When ordered ZrSi<sub>0.5</sub>Ge<sub>1.5</sub> (No. 5) is calculated with r²SCAN, the E<sub>f</sub> is -0.53 eV per atom.

We ran r2SCAN+D4 on C<sub>12</sub>H<sub>12</sub>Br<sub>2</sub>Cl<sub>2</sub>CuN<sub>2</sub> (No. 2) (remark: doubtful: it includes the strain energy of another functional's geometry) and found that its E<sub>f</sub> is -0.17 eV per atom.